{"formula": "pristine (100) surface of TiN", "case": "inhibitor layer of aniline (bound by aniline → C6H6N* + ½ H2), 1.78 nm² periodic slab model", "xc": "RPBE//r2SCAN+rVV10", "remark": "r2SCAN+rVV10 missed its lab check on layers' densities and losses; its electronic state is in doubt", "coverage at saturation, defined by site exhaustion or by further molecules gaining over 0.7 eV less than the first [molecules per nm²]": 4.5}